Computed values

| Crystal | Space group | Method | Remark | Energy of mixing from Mg3Cd3SeSTe4 and Zn3Cd3SeSTe4 in the Cm structure [meV/atom] |
|---|---|---|---|---|
| Cd3 Mg2 S1 Se1 Te4 Zn1 | Cm | SG4 | doubtful: it includes the strain energy of another functional's geometry | -1.758 |